DFT results

Formula; Symmetry; System; Method; Remark; Result
hydroxylated (101) surface of α-cristobalite SiO2, 4.9 OH nm⁻², all single silanols; -; "reaction O-Fe(iPr-amd)* + NH3 → O-Fe(NH2)* + HiPr-amd (co-reactant's ligand exchange; following O-H* + Fe(iPr-amd)2 → O-Fe(iPr-amd)* + HiPr-amd; the grafted Fe is bonded to one O and one OH of the surface; iPr-amd = N,N'-diisopropylacetamidinato), surface supercell of 1.63 nm²"; r2SCAN+rVV10; this method missed its lab check on barriers; "E_a (relative to the adsorbed state) 0.83 eV; apparent activation energy (TS relative to the separated reactants) -0.11 eV; E_a,rev (from adsorbed products) 0.22 eV; overall barrier height, largest energy difference between any state and a later, higher one, counting desorption 2.01 eV"
HfO2; Pca21; C on O's site next to interstitial H, charge 0, spin 1/2, on the O site with 3 Hf at a mean 2.10 Å, about C1 symmetry, nucleus: Hf with 6 O at 2.07 to 2.22 Å, 1 C at 2.14 Å and 1 H at 2.55 Å, 2.14 Å from the atom with the most spin; HSE06 hybrid DFT; "this charge is never the stable one; the electron may be partly the host's own; the isotropic part lacks core polarization"; "¹⁷⁷Hf A-tensor eigenvalue of smallest magnitude -23.9 MHz; ¹⁷⁷Hf A-tensor eigenvalue of intermediate magnitude -27.0 MHz; largest-magnitude principal value of the ¹⁷⁷Hf hyperfine tensor -27.7 MHz"